formula  symmetry  system  method  remark  result
monoclinic ZrO₂  -  silicon on the zirconium site adjacent to yttrium on the zirconium site, charge 0, spin 1/2, about C1 symmetry, nucleus: Zr with 7 O at 2.03 to 2.28 Å, 4.24 Å from the atom with the most spin  r²SCAN on HSE06 geometries  a lower, rearranged state exists  ⁹¹Zr quadrupole coupling constant CQ 25.1 MHz; Voronoi spin population of the atom 0.009 electrons
HfZrO₄ (hafnium zirconium oxide)  Pc  tantalum on the hafnium site adjacent to hydrogen at an interstitial site, polar orthorhombic phase, Hf and Zr in alternate (001) planes, charge +1, spin 1/2, about C1 symmetry, nucleus: Zr with 7 O at 2.04 to 2.25 Å, 3.46 Å from the atom with the most spin  PBEsol on HSE06 geometries  not checked against measurements; this charge is never the stable one; the sign means little, as η is near 1  ⁹¹Zr quadrupole coupling constant CQ -19.7 MHz